Calculated properties

[r²SCAN] Zn4CdHf (space group F-43m, no. 216), no spin: formation enthalpy = 0.00 eV/atom
[r²SCAN+rVV10] Pm-3m Ca3PN(110) on Fd-3m Si(110): separation work = 1.70 J/m^2, minimum interfacial distance = 1.69 Å, interfacial dipole = -3.25 eV
[r²SCAN+rVV10 with HSE06 band edges] hexagonal AgCoO2(10-10) on a tetragonal InGaAs2(100) [zincblende (110)] substrate: valence band offset (film relative to the substrate) = -1.25 eV, conduction band offset (film relative to the substrate) = 0.985 eV
[r²SCAN+rVV10] InSe(0001) [P63/mmc] on top of rhombohedral MoS2(0001): separation work = 0.244 J/m^2, minimum interfacial distance = 3.38 Å, interfacial dipole = 0.0283 eV